Calculated properties

crystal	case	functional	remark	core-level W 4f7/2 binding energy (from the Fermi level, calibrated to one measured line) [eV]	core-level W 4f7/2 binding-energy shift (relative to the substrate's own line) [eV]
uncovered (110) face of tungsten	surface W atom (bonded to 10 W, and to 2 C of the adsorbate; level with the adsorbate-free surface's top heavy atom; one of 2 alike) beside reacted hexafluorobutadiene (split into 3 × F (on W) and C4F3 (on W)), adsorption density 0.88 nm⁻²	RPBE ΔSCF on r2SCAN+rVV10 geometries	its lab check passed, but had no case like this; other products may be lower	31.16	-0.23